GGA-PBE predicts that AcIr$_{2}$Be$_{2}$ in No. 70 has a calculated density of 11.87 g/cc, a cohesive energy of the solid of 5.74 eV per atom and a N(E$_{F}$) of 0.38 per eV per atom.